DFT results

Compound  Space group  Case  Theory  Remark  Result
Ba2AuO4  I4/mmm  (001) surface, 6.4 Å film  r²SCAN  -  surface energy 0.6 J m⁻²
Rh2NiSn  Fm-3m  -  r²SCAN  -  average DOS within approximately ±0.4 eV of the Fermi level 0.922 states/eV per atom; max. atomic spin moment m$_s$ 0.906 Bohr magnetons
FeIr$_2$Rh  -  (100) surface slab, ~8 Å slab cut parallel to the {110} planes of the tetragonal parent structure  DFT-LDA  -  WF 5.2 eV
ZrTiTe4  P2/m  -  optPBE-vdW  -  average DOS within approximately ±0.4 eV of the Fermi level 0.468 states/eV per atom
monoclinic In$_2$Au$_2$Sn  P2$_1$/m, No. 11  (010)-oriented surface, 9.4 Å slab  DFT-LDA  doubtful: it includes the strain energy of another functional's geometry  surface energy 0.9 J m⁻²
trigonal Mg$_2$CdZnO$_4$  P3m1, No. 156  (11-20)-oriented surface, 8.3 Å slab  GGA-PBEsol  -  ionization potential 5.6 eV
trigonal PbZnSeTe  P3m1, No. 156  nanosheet, 3-layer-thick film  HSEsol  -  calculated smallest valence-to-conduction band gap at the same k-point 1.003 eV
tetragonal FePt$_2$  I4/mmm, No. 139  (101)-oriented surface, 13.2 Å slab  MS1  doubtful: it includes the strain energy of another functional's geometry  surface energy 2.2 J m⁻²